{"compound": "a single Ti adatom at a close-packed step of V(110)", "method": "r2SCAN+rVV10", "remark": "this method missed its lab check on barriers", "interlayer hopping barrier Ea, upper step edge → lower terrace [eV]": 1.607, "step-down diffusion barrier via atomic exchange, relative to the upper-edge site [eV]": 0.783}
{"compound": "Al/Zn(0001) (single adatom, B step, triangular microfacet)", "method": "r2SCAN+rVV10", "remark": "this method missed its lab check on barriers; the adatom is metastable, as it's lower once it enters or rearranges the surface; the saddle is unconfirmed", "interlayer hopping barrier Ea, upper step edge → lower terrace [eV]": 0.312}
{"compound": "Nb/Ti(0001) (single adatom, B step, triangular microfacet)", "method": "GGA-PBEsol", "remark": "the same calculation in r2SCAN+rVV10 missed its lab check on barriers; the adatom is metastable, as it's lower once it enters or rearranges the surface", "interlayer hopping barrier Ea, upper step edge → lower terrace [eV]": 1.330, "step-down diffusion barrier via atomic exchange, relative to the upper-edge site [eV]": 0.136}